DFT results

ordered Zr0.125Ti0.875Se (Cm, No. 8)
functional: PET-MAD-S 1.6 (machine-learned potential)
remark: doubtful: the cells may differ in a second way, such as a distortion that only some of them made, so their differences needn't come from the stated change
ΔE_mix vs. Pnma TiSe and Pnma ZrSe: 8.768 meV atom⁻¹

ordered Zr0.625Ti0.375Se (Cm, No. 8)
functional: PBEsol
remark: doubtful: the cell and its end members may not have kept one structure
ΔE_mix vs. Pnma TiSe and Pnma ZrSe: 43.58 meV atom⁻¹